Simulation summary

[r2SCAN on HSE06 geometries] cubic GaAs, B_Ga-Vac_As, charge 0, spin 1/2, about Cs symmetry, nucleus: As with 4 Ga at 2.44 to 2.50 Å, 6.59 Å from the atom with the most spin, mean of 2 alike (remark: this charge is never the stable one; the isotropic part lacks core polarization; in a test radical the isotropic part was over 25% off the all-electron value): A_iso(⁷⁵As) = 48.4 MHz, ⁷⁵As anisotropic hyperfine constant b (A∥ = a + 2b) = 1.80 MHz